We ran ωB97M-V/C-PCM//B3LYP-D4 on the scission of the Si-N bond of Si(NH2)2F-NHSiH3 (a Si3N4 model cluster) by OH⁻ in aqueous solution (no further explicit waters, etchant at 1 mol/L, associative path) (remark: this method missed its lab check; with so few waters the separated reactants lie too high, so the etchant seems too reactive) and found that its Gibbs energy change ΔG for forming the prereaction complex from the separated reactants at 25 °C is -26.5 kJ mol⁻¹, its Gibbs free energy of the first transition state (Si-O bond formation) relative to the separated reactants at 25 °C is 19.7 kJ mol⁻¹, its free energy ΔG of the reaction intermediate referenced to infinitely separated reactants (adduct, 25 °C) is -75.2 kJ mol⁻¹, its relative Gibbs energy of TS2 (Si-N cleavage and H transfer, 25 °C, separated reactants = 0) is -3.1 kJ mol⁻¹ and its ΔG of the product complex vs. separated reactants (25 °C) is -75.8 kJ mol⁻¹.

We ran LC-ωPBE-D3(BJ)/SMD//B3LYP-D4 on aqueous-phase Si–O bond scission in the SiO2 cluster model Si(OSiH3)2F-OSiH3 by HF in the presence of acetic acid (3 further explicit waters, etchant at 1 mol/L, its parts already together, associative path) (remark: this method missed its lab check) and found that its Gibbs energy change ΔG for forming the prereaction complex from the separated reactants at 25 °C is 31.9 kJ mol⁻¹, its Gibbs free energy of the first transition state (Si-F bond formation) relative to the separated reactants at 25 °C is 47.8 kJ mol⁻¹, its Gibbs free energy at 25 °C of adduct intermediate Int1 referenced to the infinitely separated reactants is 32.7 kJ mol⁻¹, its relative Gibbs energy of the adduct INT2 (25 °C, separated reactants as zero) is 42.2 kJ mol⁻¹ and its ΔG of the product complex vs. separated reactants (25 °C) is 36.5 kJ mol⁻¹.